r2SCAN+rVV10//rev-vdW-DF2 run on the reaction (CH3)3CNH2* + O* → (CH3)3CNH* + OH* on Mo(110) (remark: not checked against measurements) finished: energy of reaction with all species adsorbed separately = 0.20 eV
r2SCAN+rVV10//rev-vdW-DF2 run on reaction Co(tmeda)* → Co* + tmeda* on Si-terminated CoSi2(111) precovered with 2.7 Co per nm², 1.12 nm² cell, tmeda: tetramethylethylenediamine (remark: this method puts whole depositions too far uphill; may include the slab's own magnetism) finished: energy of reaction with all species adsorbed separately = 0.02 eV